Computed values

formula	case	theory	remark	E$_{onset}$(with defect) − E$_{onset}$(without defect) for the same atom's O K-edge absorption [eV]	defect-induced shift of the same atom's O K-edge absorption centroid [eV]
a-InGaZnO$_{4}$ (cooling rate 270 K/ps)	O atom (neighbours Ga at 1.87 Å (which has 4 O), Ga at 2.04 Å (5 O), Zn at 2.24 Å (5 O), In at 2.25 Å (6 O), Zn at 2.48 Å (3 O); 3.72 Å from the defect) at an O vacancy (charge 0; the missing O was bonded to 1 In and 2 Zn; nearest metals Zn at 1.4 Å, In at 1.7 Å, Zn at 1.8 Å, In at 3.2 Å and Zn at 3.5 Å)	LAK with a full core hole on r²SCAN geometries	such values missed their lab check; a learned potential made the glass; the structure isn't a minimum in HSE06	-0.20	0.00